Calculated properties

Mg4Co5Te3O18 [C2/c]; r²SCAN+U; me*[010] 0.40 m₀; electron effective mass in a direction tilted 11 degrees from the perpendicular to the ab plane 0.41 m₀; effective electron mass at 11° to the a direction 0.44 m₀
Lu2GeBr2 [R-3m]; DFT-HSE06; calculated lowest direct bandgap 1.10 eV; bandgap calculated with spin–orbit coupling (SOC) 0.47 eV
NaTi2SbO6 [P4mm]; r²SCAN shifted to the HSE06 gap; n⊥c (λ = 589 nm) 2.15; refractive index along the c axis at 589 nm 2.22
Mn2CoGaN [C2/m]; DFT-r2SCAN; Vzz at the Mn nucleus -8.46 ×10²¹ V/m²; η of the EFG at Mn 0.17; magnitude of the Mn quadrupole coupling constant 67.5 MHz; highest Mn NQR frequency 20.1 MHz; Vzz at the Co nucleus -6.86 ×10²¹ V/m²; η of the EFG at Co 0.48
CaLaFeTaO6 [Pc]; r²SCAN+U; energy above hull (E_hull) 0.0 meV atom⁻¹; density ρ 6.75 g cm⁻³; DFT+SOC formation energy -3.161 eV/atom
K3La3TiS8 [R-3m]; r²SCAN+rVV10; magnitude of the La quadrupole coupling constant 51.7 MHz; highest La NQR frequency 11.0 MHz; Vzz at the Ti nucleus 0.11 ×10²¹ V/m²; η of the EFG at Ti 0.00; magnitude of the Ti quadrupole coupling constant 0.656 MHz; highest Ti NQR frequency 0.140 MHz
K2CdZr(C2O4)4·8H2O [I-4]; r²SCAN+rVV10 shifted to the HSE06 gap; n⊥c (λ = 589 nm) 1.61; refractive index along the c axis at 589 nm 1.59
Y5Ga2Si2 [Cmce]; DFT-r2SCAN; formation energy -0.72 eV/atom